First-principles data

| crystal | symmetry | theory | lowest optical phonon at the zone centre (negative if imaginary) [cm⁻¹] |
|---|---|---|---|
| hexagonal Zr$_3$RhSi$_3$Ge$_2$ | P$\bar{6}$2m | PET-MAD-S 1.6 (machine-learned potential) | -27.62 |